First-principles data

HSE06 + spin-orbit coupling gives mobile holes (h⁺) in rubidium telluride (Rb2Te5) (C2/m, no. 12) a (S²σ/τ)_max at room temperature of 13 ×10¹⁰ W/(m K² s), a (S²σ/τ)_max at T = 600 K of 31 ×10¹⁰ W/(m K² s) and a (S²σ/τ)_max at T = 900 K of 44 ×10¹⁰ W/(m K² s). r2SCAN + spin-orbit coupling gives mobile holes (h⁺) in strontium germanate (P-1, no. 2) (remark: The holes are so heavy that they may hop rather than move in bands, which the calculation assumes) a (S²σ/τ)_max at room temperature of 6.2 ×10¹⁰ W/(m K² s), a (S²σ/τ)_max at T = 600 K of 5.2 ×10¹⁰ W/(m K² s) and a (S²σ/τ)_max at T = 900 K of 4.8 ×10¹⁰ W/(m K² s).